When NbMo [Fd-3m] is calculated with r2SCAN meta-GGA, the magnetization M is 0.0 Bohr magnetons per atom.